Simulation summary

Within PBEsol, Co grain-boundary diffusion in fcc Ir along the Σ5 (310)[001] symmetric tilt boundary (remark: the same calculation in r2SCAN missed its lab check) is found to have an E_m of the Co interstitial/interstitialcy along [001] of 1.39 eV and an E_m of the Co interstitial/interstitialcy along [1-30] of 1.87 eV.